According to DFT-PBEsol, NaTlZn2F6 in Pmm2 (under an applied pressure of 2.5 GPa) has a maximum distance from Tl to its first-shell neighbors of 2.962 Å and a relative volume change of -2.995 %.